Computed values

| compound | symmetry | case | method | result |
|---|---|---|---|---|
| Tl2SeSO5 | P1 | constrained to the Cs2SeSO5 lattice | evGW0@r2SCAN | theoretical energy band gap 5.93 eV |
| RaAlO6I | P312 | - | r2SCAN+D4 | formation energy per atom -1.99 eV atom⁻¹ |
| HfMnCuRh | F-43m | - | PET-OMat-S (machine-learned potential) | formation energy per atom -0.29 eV atom⁻¹ |
| NiIn2SnBi | P3m1 | - | r2SCAN meta-GGA | atomic volume 24.8 A^3/atom |